Calculated properties

Crystal; Space group; System; Method; ΔH_f [eV per atom]
monoclinic Mg3MnScN4 (magnesium manganese scandium nitride); P2/c; -; DFT-HSE06; -0.90
orthorhombic copper(III) oxide; Cmmm; -; DFT-r2SCAN; -0.55
Pt3Zn5Sn2; P63/mmc; -; DFT-r2SCAN; -0.43
orthorhombic NaAgCuAuS2; Pbcm; -; DFT-r2SCAN; -0.48
Ta5Ge; P21; -; DFT-r2SCAN; -0.16
cubic Hf-Nb-Mn compound HfNbMn2; Fm-3m; no spin; DFT-r2SCAN; 0.04
tetragonal MnGaSi (manganese gallium silicide); P4/mmm; -; DFT-r2SCAN; -0.15
triclinic W4CrFePtCu; P-1; -; DFT-r2SCAN; -0.03